First-principles data

- orthorhombic calcium copper plutonium sulfide (CaCuPuS₃) [#63]: r²SCAN mh* along c 0.54 m_e, m*h,a 1.9 m_e, hole effective mass along b 11 m_e
- monoclinic palladium antimonide (PdSb₄) [#14]: r2SCAN+rVV10 E_f -0.13 eV/atom
- Ti2FeAl [P4/mmm]: r²SCAN bare conduction-electron plasma energy Ep 3.47 eV, smallest principal value of unscreened ħω_p 2.64 eV, lowest plasmon energy 16.57 eV, solar absorptance at zero transmittance 44 %, T_vis of a 10 nm film 18 %, width of the hyperbolic region 0.00 eV
- rhombohedral cesium lanthanum cobalt bromide (CsLaCo₂Br₈) [#148]: r2SCAN+U+rVV10 magnitude of CQ(La) 7.31 MHz, highest La NQR frequency 1.57 MHz, principal EFG component Vzz at the Co site 0.77 ×10²¹ V/m², Co-site field-gradient asymmetry parameter 0.00, magnitude of CQ(Co) 7.81 MHz, highest Co NQR frequency 1.67 MHz